Pt4CuSb3 in #194 by r2SCAN+rVV10 → computed band gap 0.00 eV
InAlTe2 in P3m1 by hybrid DFT (HSE06) → computed band gap 0.80 eV
Na9Li4Fe3Zr3Ti5O27 in #143 by hybrid DFT (HSE06) → computed band gap 3.25 eV
Na3BaCrW2ReO12 in #13 by r2SCAN+U → computed band gap 0.84 eV
GdCo in #194 by DFT (r2SCAN) → computed band gap 0.00 eV
NbVMn6 in #6 by DFT (r2SCAN) → computed band gap 0.00 eV
Ca3MoO6 in #148 by hybrid DFT (HSE06) → computed band gap 4.02 eV
Sc2O3 in #148, spin-restricted by r2SCAN+U → computed band gap 4.79 eV; vs experiment: Sc2O3 (Ia-3): band gap = 5.7 eV
Ge2ReO6 in P-31m by hybrid DFT (HSE06) → computed band gap 2.53 eV
Ni15S32 in #12 by DFT (r2SCAN) → computed band gap 0.00 eV
Ga2ZrO3 in P21/m by DFT (r2SCAN) → computed band gap 0.00 eV
CaLuAgTe3 in #160 by an optimally tuned hybrid with spin-orbit coupling → computed band gap 1.62 eV